Relaxed structures from a DFT study of these cases:
- H2 adsorbed on wurtzite CoO(0001) with 5.7 bridging OH per nm² (a model of cobalt's native oxide), carrying the product of RuCp2 → C10H9Ru* + H* (by C-H scission, and then H2O leaves to the gas, taking the surface's OH with it)
- the reaction Ru(C5H5)(C5H4)* + H2 → RuH(C5H4)* + CpH on wurtzite CoO(0001) with 5.7 bridging OH per nm² (a model of cobalt's native oxide), carrying the product of RuCp2 → C10H9Ru* + H* (by C-H scission, and then H2O leaves to the gas, taking the surface's OH with it)

They can include metastable forms and reference structures, such as a clean host or a free molecule. Learned potentials proposed many of the starting structures, and made any amorphous part.

A slab (C10Co48H24O55Ru), relaxed in r2SCAN+rVV10 with the first 40 atoms held:
138
Lattice="12.7368 0 0 -6.3684 11.0304 0 0 0 27.5" pbc="T T F"
H 1.754 0.906 6.001
H 8.122 0.905 6.001
H 0.161 3.662 6
H 6.529 3.664 6.001
H -1.429 6.42 6.001
H 4.937 6.42 6.001
H -3.023 9.176 6.001
H 3.343 9.178 6.001
O 1.616 0.842 6.953
O 7.983 0.842 6.953
O 4.662 0.851 7.036
O 11.029 0.853 7.035
O 0.023 3.598 6.952
O 3.07 3.609 7.035
O 6.391 3.6 6.953
O 9.437 3.61 7.036
O -1.568 6.356 6.953
O 1.477 6.366 7.036
O 4.799 6.357 6.953
O 7.845 6.368 7.035
O -3.161 9.113 6.953
O -0.115 9.124 7.035
O 3.206 9.114 6.953
O 6.253 9.126 7.036
Co -0.131 1.685 7.573
Co 6.238 1.686 7.574
Co -1.722 4.443 7.574
Co 4.645 4.444 7.574
Co -3.314 7.199 7.574
Co 3.053 7.201 7.574
Co -4.906 9.958 7.574
Co 1.46 9.959 7.574
Co 3.228 1.888 7.74
Co 9.595 1.89 7.74
Co 1.635 4.645 7.739
Co 8.002 4.647 7.74
Co 0.044 7.403 7.741
Co 6.411 7.405 7.74
Co -1.55 10.16 7.74
Co 4.818 10.162 7.739
O 6.335 1.772 9.501
O -0.073 1.911 9.509
O 4.752 4.557 9.518
O -1.665 4.661 9.51
O 3.186 7.293 9.522
O -3.272 7.41 9.516
O 1.583 10.043 9.508
O -4.887 10.157 9.521
O 3.234 1.791 9.703
O 9.551 1.928 9.693
O 1.663 4.563 9.704
O 7.961 4.693 9.698
O 0.079 7.298 9.703
O 6.352 7.436 9.712
O -1.539 10.06 9.701
O 4.777 10.188 9.707
Co 7.957 0.874 10.082
Co 1.511 0.974 10.139
Co 6.367 3.631 10.075
Co -0.063 3.755 10.134
Co -1.659 6.51 10.124
Co 3.187 9.14 10.144
Co -3.274 9.261 10.13
Co 4.778 6.39 10.183
Co 4.822 0.869 10.386
Co 11.137 1.012 10.378
Co 3.24 3.63 10.387
Co 9.545 3.774 10.385
Co 1.669 6.394 10.414
Co 7.934 6.536 10.416
Co 0.056 9.141 10.372
Co 6.339 9.266 10.454
O 8.025 0.687 11.974
O 6.476 3.392 11.961
O -0.124 3.89 12.049
O -1.732 6.615 12.041
O -3.368 9.373 12.046
O 1.414 1.073 12.057
O 4.91 6.156 12.098
O 3.267 8.965 12.054
O 4.888 0.77 12.382
O 11.104 1.117 12.367
O 3.32 3.52 12.386
O 9.516 3.827 12.379
O 1.796 6.33 12.418
O 7.89 6.578 12.415
O 0.114 9.04 12.364
O 6.271 9.31 12.453
Co 6.563 1.663 12.822
Co 9.359 1.899 12.847
Co -0.027 2.109 12.836
Co 5.017 4.361 12.82
Co 7.784 4.64 12.811
Co -1.62 4.841 12.838
Co -3.225 7.586 12.804
Co -1.61 9.901 12.849
Co 1.75 9.983 12.804
Co 3.157 1.618 12.862
Co 1.617 4.429 12.88
Co 0.03 7.143 12.853
Co 3.502 7.243 12.862
Co 4.573 10.237 12.856
Co -4.854 10.322 12.862
Co 6.167 7.361 13.088
O 2.525 0.338 14.246
O 7.927 1.981 14.239
O 0.969 3.128 14.236
O 6.411 4.5 14.238
O -0.635 5.88 14.233
O -2.234 8.613 14.215
O 3.064 10.488 14.16
C 4.75 7.592 14.612
H 9.215 0.223 14.706
H 7.724 2.792 14.723
H 1.547 2.619 14.816
H -0.062 5.39 14.833
H -1.641 8.103 14.778
H -3.227 10.887 14.809
H 6.328 5.199 14.91
H 8.679 6.241 14.946
H 4.089 5.507 15.214
H 5.262 9.709 15.204
C 4.29 6.532 15.506
C 4.89 8.738 15.493
C 8.286 6.558 15.903
H -4.031 8.75 15.884
Ru 6.215 7.225 16.296
C -4.436 7.896 16.404
H 7.568 4.641 16.812
C 4.104 7.037 16.824
C 4.475 8.413 16.812
C 7.703 5.709 16.889
H 3.752 6.478 17.678
C 7.727 7.872 17.708
H 4.466 9.08 17.662
C 7.352 6.523 18.007
H 7.588 8.724 18.355
H 6.89 6.181 18.92

A slab (C10Co48H24O55Ru), relaxed in r2SCAN+rVV10 with the first 40 atoms held:
138
Lattice="12.7368 0 0 -6.3684 11.0304 0 0 0 27.5" pbc="T T F"
H 1.754 0.906 6.001
H 8.122 0.905 6.001
H 0.161 3.662 6
H 6.529 3.664 6.001
H -1.429 6.42 6.001
H 4.937 6.42 6.001
H -3.023 9.176 6.001
H 3.343 9.178 6.001
O 1.616 0.842 6.953
O 7.983 0.842 6.953
O 4.662 0.851 7.036
O 11.029 0.853 7.035
O 0.023 3.598 6.952
O 3.07 3.609 7.035
O 6.391 3.6 6.953
O 9.437 3.61 7.036
O -1.568 6.356 6.953
O 1.477 6.366 7.036
O 4.799 6.357 6.953
O 7.845 6.368 7.035
O -3.161 9.113 6.953
O -0.115 9.124 7.035
O 3.206 9.114 6.953
O 6.253 9.126 7.036
Co -0.131 1.685 7.573
Co 6.238 1.686 7.574
Co -1.722 4.443 7.574
Co 4.645 4.444 7.574
Co -3.314 7.199 7.574
Co 3.053 7.201 7.574
Co -4.906 9.958 7.574
Co 1.46 9.959 7.574
Co 3.228 1.888 7.74
Co 9.595 1.89 7.74
Co 1.635 4.645 7.739
Co 8.002 4.647 7.74
Co 0.044 7.403 7.741
Co 6.411 7.405 7.74
Co -1.55 10.16 7.74
Co 4.818 10.162 7.739
O 6.335 1.772 9.501
O -0.074 1.911 9.509
O 4.753 4.556 9.518
O -1.666 4.662 9.51
O 3.185 7.294 9.522
O -3.272 7.411 9.516
O 1.583 10.043 9.508
O -4.885 10.159 9.52
O 3.235 1.79 9.703
O 9.551 1.928 9.694
O 1.663 4.563 9.704
O 7.961 4.692 9.698
O 0.079 7.298 9.703
O 6.353 7.436 9.712
O -1.539 10.059 9.701
O 4.776 10.189 9.707
Co 7.956 0.875 10.083
Co 1.511 0.976 10.139
Co 6.366 3.63 10.076
Co -0.064 3.756 10.134
Co -1.659 6.51 10.125
Co 3.186 9.141 10.146
Co -3.274 9.261 10.131
Co 4.778 6.39 10.18
Co 4.823 0.868 10.387
Co 11.137 1.012 10.379
Co 3.24 3.63 10.386
Co 9.544 3.774 10.386
Co 1.669 6.395 10.414
Co 7.935 6.535 10.415
Co 0.057 9.142 10.373
Co 6.34 9.268 10.45
O 8.025 0.688 11.976
O 6.474 3.393 11.963
O -0.126 3.891 12.049
O -1.733 6.617 12.042
O -3.369 9.373 12.048
O 1.413 1.076 12.057
O 4.906 6.156 12.096
O 3.265 8.964 12.057
O 4.888 0.77 12.382
O 11.103 1.117 12.368
O 3.319 3.521 12.385
O 9.514 3.828 12.38
O 1.796 6.33 12.418
O 7.891 6.577 12.413
O 0.114 9.04 12.365
O 6.272 9.315 12.447
Co 6.562 1.664 12.823
Co 9.359 1.9 12.849
Co -0.028 2.11 12.836
Co 5.014 4.362 12.821
Co 7.782 4.641 12.813
Co -1.621 4.842 12.839
Co -3.226 7.586 12.807
Co 1.749 9.983 12.806
Co 3.157 1.619 12.861
Co 1.616 4.429 12.88
Co 0.03 7.143 12.853
Co 3.503 7.243 12.863
Co -1.61 9.901 12.85
Co 4.572 10.237 12.858
Co -4.853 10.325 12.861
Co 6.168 7.365 13.073
O 2.524 0.34 14.246
O 7.927 1.982 14.24
O 0.968 3.129 14.237
O 6.407 4.504 14.238
O -0.635 5.879 14.233
O -2.236 8.613 14.218
O 3.064 10.484 14.163
C 4.774 7.604 14.607
H 9.216 0.22 14.709
H 7.726 2.793 14.725
H 1.548 2.619 14.813
H -0.062 5.388 14.832
H -1.64 8.103 14.779
H -3.229 10.887 14.808
H 6.324 5.203 14.91
H 8.68 6.223 14.965
H 4.083 5.531 15.216
H 5.31 9.718 15.192
C 4.293 6.555 15.503
C 4.921 8.753 15.483
C 8.286 6.541 15.92
H -4.011 8.727 15.91
Ru 6.219 7.227 16.303
C -4.426 7.876 16.426
H 7.541 4.628 16.818
C 4.103 7.07 16.817
C 4.492 8.441 16.801
C 7.687 5.694 16.901
H 4.487 9.112 17.648
H 3.738 6.52 17.672
C 7.727 7.854 17.726
C 7.337 6.508 18.019
H 7.592 8.706 18.374
H 6.866 6.168 18.928

A slab (C5Co48H20O55Ru), relaxed in r2SCAN+rVV10 with the first 40 atoms held:
129
Lattice="12.7368 0 0 -6.3684 11.0304 0 0 0 27.5" pbc="T T F"
H 1.754 0.906 6.001
H 8.122 0.905 6.001
H 0.161 3.662 6
H 6.529 3.664 6.001
H -1.429 6.42 6.001
H 4.937 6.42 6.001
H -3.023 9.176 6.001
H 3.343 9.178 6.001
O 1.616 0.842 6.953
O 7.983 0.842 6.953
O 4.662 0.851 7.036
O 11.029 0.853 7.035
O 0.023 3.598 6.952
O 3.07 3.609 7.035
O 6.391 3.6 6.953
O 9.437 3.61 7.036
O -1.568 6.356 6.953
O 1.477 6.366 7.036
O 4.799 6.357 6.953
O 7.845 6.368 7.035
O -3.161 9.113 6.953
O -0.115 9.124 7.035
O 3.206 9.114 6.953
O 6.253 9.126 7.036
Co -0.131 1.685 7.573
Co 6.238 1.686 7.574
Co -1.722 4.443 7.574
Co 4.645 4.444 7.574
Co -3.314 7.199 7.574
Co 3.053 7.201 7.574
Co -4.906 9.958 7.574
Co 1.46 9.959 7.574
Co 3.228 1.888 7.74
Co 9.595 1.89 7.74
Co 1.635 4.645 7.739
Co 8.002 4.647 7.74
Co 0.044 7.403 7.741
Co 6.411 7.405 7.74
Co -1.55 10.16 7.74
Co 4.818 10.162 7.739
O 6.335 1.776 9.511
O -0.067 1.912 9.507
O 4.756 4.555 9.522
O -1.659 4.67 9.509
O 3.171 7.296 9.513
O -3.265 7.416 9.511
O 1.568 10.054 9.509
O -4.879 10.157 9.521
O 3.243 1.794 9.706
O 9.549 1.915 9.696
O 1.667 4.564 9.702
O 7.96 4.675 9.7
O 0.063 7.309 9.704
O 6.346 7.43 9.708
O -1.543 10.069 9.705
O 4.783 10.19 9.7
Co 7.951 0.873 10.107
Co 1.519 0.976 10.136
Co 6.36 3.627 10.09
Co -0.058 3.758 10.132
Co 3.182 9.147 10.118
Co -3.268 9.261 10.142
Co 4.759 6.399 10.178
Co -1.664 6.515 10.154
Co 4.823 0.869 10.406
Co 11.147 1.009 10.373
Co 3.24 3.631 10.392
Co 9.559 3.766 10.368
Co 1.655 6.402 10.408
Co 7.943 6.533 10.385
Co 0.049 9.148 10.387
Co 6.343 9.267 10.435
O 8.011 0.701 12.009
O 6.476 3.424 12.004
O -0.125 3.878 12.046
O 3.255 8.977 12.011
O 1.428 1.064 12.052
O 4.824 6.18 12.092
O -1.767 6.617 12.068
O -3.374 9.344 12.057
O 4.903 0.778 12.409
O 11.129 1.093 12.359
O 3.313 3.52 12.398
O 9.549 3.803 12.365
O 1.743 6.337 12.397
O 7.875 6.558 12.376
O 0.103 9.059 12.38
O 6.266 9.295 12.44
Co 9.403 1.882 12.829
Co -0.01 2.101 12.835
Co 4.998 4.388 12.776
Co 7.842 4.638 12.758
Co 1.761 9.975 12.824
Co 4.567 10.21 12.85
Co 3.157 1.614 12.88
Co 6.571 1.686 12.856
Co 1.605 4.443 12.881
Co -1.604 4.84 12.85
Co 0.002 7.16 12.875
Co 3.414 7.279 12.938
Co -3.268 7.567 12.872
Co -1.63 9.895 12.877
Co -4.854 10.312 12.86
Co 6.122 7.371 12.962
O 2.51 0.325 14.241
O 0.973 3.129 14.231
O -0.629 5.872 14.239
O -2.269 8.612 14.24
O 3.107 10.431 14.173
O 8.008 1.971 14.258
O 6.45 4.733 14.264
H 9.293 0.171 14.725
C 4.304 7.513 14.716
H 1.54 2.633 14.832
H -0.055 5.397 14.849
H -1.701 8.125 14.847
H -3.293 10.857 14.842
H 8.072 2.643 14.943
H 6.551 4.032 14.913
H 5.585 9.355 14.984
Ru 6.243 6.526 15.384
C 5.189 8.438 15.404
H 3.618 5.521 15.512
C 4.17 6.442 15.676
H 7.402 5.869 16.362
C 5.479 8.026 16.741
C 4.838 6.765 16.918
H 6.058 8.57 17.47
H 4.863 6.144 17.801

A slab (C5Co48H20O55Ru), relaxed in r2SCAN+rVV10 with the first 40 atoms held:
129
Lattice="12.7368 0 0 -6.3684 11.0304 0 0 0 27.5" pbc="T T F"
H 1.754 0.906 6.001
H 8.122 0.905 6.001
H 0.161 3.662 6
H 6.529 3.664 6.001
H -1.429 6.42 6.001
H 4.937 6.42 6.001
H -3.023 9.176 6.001
H 3.343 9.178 6.001
O 1.616 0.842 6.953
O 7.983 0.842 6.953
O 4.662 0.851 7.036
O 11.029 0.853 7.035
O 0.023 3.598 6.952
O 3.07 3.609 7.035
O 6.391 3.6 6.953
O 9.437 3.61 7.036
O -1.568 6.356 6.953
O 1.477 6.366 7.036
O 4.799 6.357 6.953
O 7.845 6.368 7.035
O -3.161 9.113 6.953
O -0.115 9.124 7.035
O 3.206 9.114 6.953
O 6.253 9.126 7.036
Co -0.131 1.685 7.573
Co 6.238 1.686 7.574
Co -1.722 4.443 7.574
Co 4.645 4.444 7.574
Co -3.314 7.199 7.574
Co 3.053 7.201 7.574
Co -4.906 9.958 7.574
Co 1.46 9.959 7.574
Co 3.228 1.888 7.74
Co 9.595 1.89 7.74
Co 1.635 4.645 7.739
Co 8.002 4.647 7.74
Co 0.044 7.403 7.741
Co 6.411 7.405 7.74
Co -1.55 10.16 7.74
Co 4.818 10.162 7.739
O 6.334 1.774 9.511
O -0.068 1.913 9.507
O 4.758 4.549 9.521
O -1.657 4.67 9.509
O 3.174 7.297 9.513
O -3.265 7.413 9.512
O 1.564 10.057 9.508
O -4.88 10.156 9.521
O 3.242 1.792 9.706
O 9.552 1.915 9.697
O 1.67 4.567 9.704
O 7.961 4.675 9.701
O 0.067 7.308 9.706
O 6.347 7.431 9.707
O -1.544 10.069 9.705
O 4.786 10.192 9.699
Co 7.952 0.875 10.107
Co 1.517 0.975 10.135
Co 6.363 3.624 10.091
Co -0.056 3.758 10.131
Co 3.182 9.153 10.106
Co -3.27 9.26 10.14
Co 4.763 6.395 10.171
Co -1.662 6.515 10.152
Co 4.822 0.869 10.407
Co 11.147 1.009 10.379
Co 3.24 3.63 10.393
Co 9.561 3.766 10.368
Co 1.66 6.404 10.413
Co 7.942 6.533 10.388
Co 0.047 9.148 10.387
Co 6.341 9.266 10.44
O 8.016 0.706 12.01
O 6.486 3.42 12.005
O -0.12 3.881 12.045
O 3.247 8.993 11.999
O 1.427 1.065 12.051
O 4.831 6.162 12.082
O -1.763 6.619 12.067
O -3.375 9.343 12.054
O 4.904 0.778 12.411
O 11.13 1.09 12.366
O 3.315 3.517 12.399
O 9.553 3.805 12.366
O 1.756 6.343 12.405
O 7.871 6.558 12.378
O 0.101 9.06 12.381
O 6.264 9.291 12.44
Co 9.407 1.884 12.833
Co -0.009 2.103 12.836
Co 5.004 4.377 12.774
Co 7.846 4.639 12.76
Co -1.6 4.843 12.848
Co 1.757 9.981 12.825
Co 3.156 1.611 12.881
Co 6.573 1.683 12.858
Co 1.61 4.446 12.881
Co 0.008 7.161 12.873
Co 3.437 7.295 12.901
Co -3.269 7.566 12.865
Co -1.632 9.895 12.878
Co 4.566 10.205 12.864
Co -4.857 10.31 12.853
Co 6.111 7.359 12.988
O 2.508 0.319 14.238
O 0.974 3.134 14.231
O -0.624 5.874 14.237
O -2.274 8.609 14.239
O 3.101 10.42 14.182
O 8.011 1.967 14.261
O 6.458 4.721 14.273
C 4.419 7.552 14.647
H 9.288 0.159 14.734
H 1.54 2.639 14.834
H -0.052 5.397 14.848
H -1.704 8.12 14.843
H -3.297 10.851 14.84
H 6.554 4.004 14.907
H 8.076 2.629 14.955
H 5.754 9.342 14.984
H 3.596 5.595 15.42
Ru 6.251 6.484 15.432
C 5.293 8.447 15.388
C 4.182 6.491 15.609
H 7.281 5.726 16.478
C 5.485 8.032 16.741
C 4.782 6.801 16.887
H 6.046 8.554 17.499
H 4.726 6.19 17.774
